At the PET-OMat-S (machine-learned potential) level, PtNi6 (R-3m) shows a volume of 11.7 Å³ per atom.
At the LDA level, a neutral Cd monovacancy (site 1 of 2) in ordered Cd0.4Zn0.6S (Cm) (supercell size: 30 atoms) (remark: doubtful) shows a net spin magnetisation per cell of 0.477 μ_B and a largest local magnetic moment (spin contribution) of 0.144 μ_B.
At the PBEsol level, HfZrTi2N4 (P4mm) shows a frequency of the lowest Γ-point optical mode (negative values denote imaginary frequencies) of 132.8 cm⁻¹.
According to r2SCAN, Sc3In3TiSe8 (R-3m) has a formation energy from the elements of -1.35 eV atom⁻¹.